{"compound": "AgScP2S6", "space_group": "P-31c", "system": "sheet, thickness 1 layer", "method": "r²SCAN+D3(BJ)", "conduction band minimum below the vacuum level [eV]": 4.08}
{"compound": "2H-stannic sulfide", "space_group": "P-3m1", "system": "sheet, 5-layer-thick film", "measured": "SnS2 (P-3m1): electron affinity = 4.24 eV", "method": "PBE0@PBE", "conduction band minimum below the vacuum level [eV]": 4.68}